Simulation summary

Within GGA-PBEsol, AlB2N3 (#119) ((100) biaxial strain, ε = +1%) is found to have a lowest optical phonon at the zone centre (negative if imaginary) of 327.6 cm⁻¹, a mean lattice thermal conductivity at 300 K of 163.2 W/(m K), a lattice thermal conductivity across the c axis at 300 K of 188.9 W/(m K) and a mean lattice thermal conductivity at 300 K with a single isotope of each element of 174.0 W/(m K).

GaBP2 (P3m1) (+2% biaxial strain in the (0001) plane) was studied in PBEsol on HSE06 bands with spin–orbit coupling, where its electron mobility at 300 K (mean over directions) equals 213.2 cm²/(V s), its electron mobility at 300 K (in the strained plane, on average) equals 232.2 cm²/(V s), its electron mobility at 300 K (normal to the strained plane) equals 175.2 cm²/(V s), its hole mobility at 300 K (mean over directions) equals 510.3 cm²/(V s), its hole mobility at 300 K (in the strained plane, on average) equals 584.6 cm²/(V s) and its hole mobility at 300 K (normal to the strained plane) equals 361.7 cm²/(V s).